## Cu2O(100) with 5.6×10¹⁴ cm⁻² bridging OH (copper native oxide model), reaction O-H* + HfCp2Cl2 → O-Hf(C5H5)Cl2* + CpH (HfCp2Cl2 = dichlorobis(cyclopentadienyl)hafnium), surface cell area 1.43 nm²
HSE06-D3(BJ)//r²SCAN+rVV10 results
remark: not checked against measurements
reaction energy before product desorption, relative to the separated reactants: -0.75 eV
reaction energy from the separated reactants to the separated products: -0.90 eV
annealed-surface reaction energy, separated reactants to separated products: -1.15 eV

## bare W(110), reaction AlMe2(OiPr) → AlC4H10O* + CH3* (AlMe2(OiPr) = isopropoxodimethylaluminium) at a full inhibitor layer of (dimethylamino)trimethylsilane (bound by SiMe3(NMe2) → SiC5H14N* + ½ H2; 2.0 per nm²), 1.48 nm² cell
r²SCAN+rVV10 results
remark: not checked against measurements; other bonds change too
reaction energy before product desorption, relative to the separated reactants: -1.69 eV

## SiN* → N* + Si* on Al-terminated RuAl(100)
r²SCAN+rVV10//rev-vdW-DF2 results
remark: not checked against measurements
ΔE_rxn (species adsorbed separately): 0.35 eV

## the reaction NH3* → NH2* + H* on Ni/Si-terminated NiSi(010) (axes b < a < c)
r²SCAN+rVV10//rev-vdW-DF2 results
remark: not checked against measurements
ΔE_rxn (species adsorbed separately): -0.40 eV

## the reaction TaCl2* → TaCl* + Cl* on N-terminated ε-TaN(10-11)
rev-vdW-DF2 results
remark: this method puts whole depositions too far uphill
ΔE_rxn (species adsorbed separately): -0.27 eV

## a-Si3N4 with 4.3 NH2/nm² and 4.3 NH/nm², reaction N-H* + MoCl5 → N-MoCl4* + HCl at a full inhibitor layer of acetic acid (bound by AcOH + NH2* → C2H3O2* + NH3; 4.3 per nm²), less one molecule per cell,, surface cell area 1.16 nm²
optB88-vdW//r²SCAN+rVV10 results
remark: not checked against measurements; its edge-sharing tetrahedra may be unusually reactive; one patch of a glass that a learned potential made; the slab has a lower form
reaction energy from the separated reactants to the separated products: -0.66 eV

## Ti–ligand bond scission in Ti(CH3CH(CH3)O)* forming Ti* and CH3CH(CH3)O* on Al3Ti(110) with Al termination
r²SCAN+rVV10//rev-vdW-DF2 results
remark: this method puts whole depositions too far uphill
ΔE_rxn (species adsorbed separately): 0.70 eV

## a-HfO2 (6.7 OH/nm²), reaction O-H* + HfI4 → O-HfI3* + HI at a full inhibitor layer of trimethoxy(propyl)silane (bound by Si(nPr)(OMe)3 + H* → SiC5H13O2* + CH4O; 2.5 per nm²), surface cell area 1.19 nm²
HSE06-D3(BJ)//r²SCAN+rVV10 results
remark: not checked against measurements; one patch of a glass that a learned potential made
reaction energy before product desorption, relative to the separated reactants: -1.20 eV

## amorphous hydrogenated silicon-rich nitride (SiN:H) with 13 atomic percent hydrogen (simulation cell Si52N56H16), reaction Si-N + H2O → Si-OH + H-N of one molecule with one Si-N bond, at one 1.75 Å bond picked for a low transition state, with the attacked Si bonded to 3 N and 1 Si, and the leaving N to 1 H and 2 Si at angles of 109° and 123° to the bond
PBE0-D3(BJ) on r²SCAN+rVV10 geometries results
remark: the same calculation in r2SCAN+rVV10 missed its lab check on reaction energies; the glass is a bond-switching model; the attacked bond doesn't fully break
E(product) − E(empty glass) − E(free molecule): -1.08 eV

## Al(C2H5)3* dissociation into Al(C2H5)2* and C2H5* on the Al/Ni-terminated NiAl(110) surface
rev-vdW-DF2 results
remark: this method puts whole depositions too far uphill
ΔE_rxn (species adsorbed separately): -0.11 eV

## the reaction SiBr2(CH3)2* → SiBr2CH3* + CH3* on Mo(110)
rev-vdW-DF2 results
remark: not checked against measurements
ΔE_rxn (species adsorbed separately): -0.21 eV

## hydrogenated amorphous silicon nitride (SiN:H) with 20% H (modelled as Si44N62H26), reaction Si-N + HBr → Si-Br + H-N of one molecule with one Si-N bond, mean over 2 typical bonds
rev-vdW-DF2 on r²SCAN+rVV10 geometries results
remark: the same calculation in r2SCAN+rVV10 missed its lab check on reaction energies; the glass is a bond-switching model; many such bonds gave no path; at some sites it includes a lasting rearrangement of the glass
E(product) − E(empty glass) − E(free molecule): 0.13 eV

## a-SiO2 with 4.1 OH/nm², reaction O-H* + O-SiPh(OMe)2* → (O)2SiPh(OMe)* + MeOH (later ligand exchange; following O-H* + SiPh(OMe)3 → O-SiPh(OMe)2* + MeOH; the grafted Si is bonded to one O of the surface), 1.45 nm² supercell
ωB97M-V//r²SCAN+rVV10 results
remark: not checked against measurements; may be largely strain; one patch of a glass that a learned potential made
reaction energy to the separated products: 1.46 eV
reaction energy with products still adsorbed: 1.00 eV
desorption energy of the gaseous product: 0.46 eV

## *N2H4 → *NH2NH + *H on NH*-precovered Ir(111), 7.8 NH* nm⁻², supercell area of 1.03 nm²
RPBE//rev-vdW-DF2 results
remark: not checked against measurements; the layer rearranges into a higher form than its reference, and a lower one may exist
ΔE_rxn (species adsorbed separately): 0.29 eV

## amorphous WO3 with 4.1 OH/nm² (model of the native oxide on W), reaction O-H* + MoO2Cl2 → O-MoO2Cl* + HCl at a full inhibitor layer of acetic acid (bound by AcOH + OH* → C2H3O2* + H2O; 3.4 per nm²), surface cell area 1.46 nm²
ωB97M-V//r²SCAN+rVV10 results
remark: not checked against measurements; one patch of a glass that a learned potential made
reaction energy before product desorption, relative to the separated reactants: -0.14 eV
reaction energy from the separated reactants to the separated products: 0.22 eV

## H-covered Si(001)-(2×1) with rebonded SB step edges, apart from the reacting sites, reaction GeH2(g) → GeH2* (addition to dangling bonds; the Ge atom bridges the two sites) at two neighbouring rebonded atoms at a step's foot (bare Si and bare Si), 4.73 nm² supercell
HSE06-D3(BJ)//r²SCAN+rVV10 results
remark: not checked against measurements
overall reaction energy, from the separated reactants to the product: -3.54 eV

## SiI(a) → I(a) + Si(a) on the NbSi2(10-12) surface terminated by Si
rev-vdW-DF2 results
remark: not checked against measurements; a pose with a barely broken bond is lower
ΔE_rxn (species adsorbed separately): -0.25 eV

## Cu(100) + 8.9 F nm⁻² (terrace), etch step *CuF + *F → CuF2(g) (the Cu is an adatom, and takes F from the terrace), 1.01 nm² supercell
r²SCAN+rVV10 results
remark: not checked against measurements; the open-shell product is less sure
reaction energy to the separated products: 2.50 eV
product desorption energy: 3.09 eV

## otherwise H-covered 4H-SiC(0001) with bilayer steps, reaction SiH2(g) → SiH2* (addition to dangling bonds; the Si atom bridges the two sites) at an atom of a step's edge and a top atom bonded to it (bare C and bare Si), 2.62 nm² cell
ωB97M-V//r²SCAN+rVV10 results
remark: not checked against measurements; a structure isn't fully relaxed
overall reaction energy, from the separated reactants to the product: -3.32 eV

## dissociation step CH3C(ad) → CH3(ad) + C(ad) on RhSi(011) with silicon termination (MnP-type unit cell with b < a < c)
RPBE//rev-vdW-DF2 results
remark: not checked against measurements
ΔE_rxn (species adsorbed separately): 0.01 eV

## dissociation of RhO(chd)* into RhO* and chd* on Rh(111), chd: 1,3-cyclohexadiene
optB88-vdW//rev-vdW-DF2 results
remark: this method puts whole depositions too far uphill
ΔE_rxn (species adsorbed separately): 0.30 eV

## CuCl2(001) facet, ligand transfer Cl* + H(Me2amd) → Me2amd* + HCl (Me2amd = N,N'-dimethylacetamidinate), which hands Me2amd to a top Cu atom (originally bonded to 4 Cl), 1.67 nm² supercell
RPBE//r²SCAN+rVV10 results
remark: not checked against measurements; a lower magnetic state may exist; a surface atom is also pulled from its site; its electronic state is in doubt
reaction energy from the separated reactants to the adsorbed products, before desorption: 1.37 eV

## clean (0001) surface of ruthenium, reaction [C2H2N3]H* + HfCl4 → [C2H2N3]HfCl3* + HCl at a full inhibitor layer of 1,2,4-triazole (bound by triazole → C2H3N3*; 3.8 per nm²), surface cell area 1.57 nm²
rev-vdW-DF2//r²SCAN+rVV10 results
remark: not checked against measurements
reaction energy from the separated reactants to the separated products: -0.53 eV

## bare monoclinic ZrO2(001) slab, etch step HF(g) → F (on 1 Zr) + H (on 1 O) (HF splitting its H-F bond, starting over Zr and O), cell area 1.07 nm²
r²SCAN+rVV10 results
remark: not checked against measurements; the surface is metastable, as it has a lower form
energy of the product state with respect to the non-interacting reactants: -2.99 eV